First-principles data

SeSiW (P4/nmm, tetragonal) by rev-vdW-DF2 -> mean density of states in a window of roughly ±0.2 eV centred on EF 0.399 states/eV per atom